With r2SCAN, we obtain for Ra2AgF6 (#64) a Curie temperature of 18 K, a mean field temperature of 57 K, a Curie Weiss temperature of 57 K and a magnon bandwidth of 65 meV. Calculations on VRuP (#189) with r2SCAN yield a volume of 13.2 Å³ per atom. Calculations on NiAsP (#14) with r2SCAN yield an electrons per atom (filled shells, Ni 3d) of 8.7, a band centre from the Fermi level (filled shells, Ni 3d) of -3.19 eV, an electrons per atom (filled shells, As 4s) of 1.7, a band centre from the Fermi level (filled shells, As 4s) of -11.35 eV, an electrons per atom (filled shells, As 4p) of 3.4 and a band centre from the Fermi level (filled shells, As 4p) of -4.00 eV. With r2SCAN+U, we obtain for CuCoGaO4 (#74) a formation energy of -1.43 eV per atom. With r2SCAN+rVV10 shifted to the HSE06 gap, we obtain for Rb3CeHo2S6 (C2/m) a refractive index at 589 nm (perpendicular to the ab plane) of 1.99, a refractive index at 589 nm (along b) of 2.08 and a refractive index at 589 nm (along a) of 2.08. With r2SCAN, we obtain for Rh2ZnGa (#123) a calculated band gap of 0.00 eV. Calculations on C11H9ClN4OS2 (#2) with r2SCAN+rVV10 yield an electrons per atom (filled shells, C 2p) of 2.7, a band centre from the valence band top (filled shells, C 2p) of -5.25 eV, an electrons per atom (filled shells, H 1s) of 0.7, a band centre from the valence band top (filled shells, H 1s) of -6.35 eV, an electrons per atom (filled shells, O 2p) of 4.6 and a band centre from the valence band top (filled shells, O 2p) of -3.78 eV. Calculations on Cs3Rb2NpO6 (#12) with r2SCAN yield a formation energy of -2.16 eV per atom.